Computed values

According to transition-state theory on r2SCAN+rVV10, SiH2I2 adsorbed on SiOCH, modeled as methylated amorphous SiO2 with 2.8 Si-CH3 and 1.4 OH per nm² (in-plane cell area 1.45 nm², pressure of the gas 10 Pa) (remark: not checked against measurements; one patch of a glass that a learned potential made; the slab may have a lower form) has a log10(θ) at adsorption-desorption equilibrium for the intact molecule, 250 °C, reactions ignored of -8.5.